DFT results

r2SCAN+rVV10 gives RbBiTi$_{2}$O$_{6}$ in R3m a density of 6.38 g/cm³, an energy above competing phases of 49 meV/atom and a cohesive energy of 5.69 eV/atom.